CdTeMoO6 (P-421m), sheet, 1 layer; r²SCAN+D3(BJ)-ATM; average electron effective mass: 1.07 m0